Simulation summary

1. fcc Cu(110) contact on hexagonal NaO(10-10): r²SCAN+rVV10 with HSE06 band edges (remark: this method failed a lab check: a barrier's change between two metals on one substrate) Φ<sub>Bn</sub> 1.72 eV, Φ<sub>Bp</sub> 2.26 eV
2. cubic LiBr(100) grown on tetragonal CuInS<sub>2</sub>(110), fit 2: r²SCAN+rVV10 with HSE06 band edges valence band offset E<sub>v</sub>(LiBr) − E<sub>v</sub>(CuInS<sub>2</sub>) -1.78 eV, conduction band offset E<sub>c</sub>(LiBr) − E<sub>c</sub>(CuInS<sub>2</sub>) 3.17 eV
3. Immm LiC(011) on C2/c BiVO4(010): r²SCAN+rVV10 with HSE06 band edges valence band offset E<sub>v</sub>(LiC) − E<sub>v</sub>(BiVO<sub>4</sub>) 0.426 eV, conduction band offset E<sub>c</sub>(LiC) − E<sub>c</sub>(BiVO<sub>4</sub>) 1.93 eV
4. face-centered cubic Al(111) contact on cubic Li<sub>2</sub>Se(111): r²SCAN+rVV10 with HSE06 band edges (remark: this method failed a lab check: a barrier's change between two metals on one substrate) Φ<sub>Bn</sub> 1.81 eV, Φ<sub>Bp</sub> 1.87 eV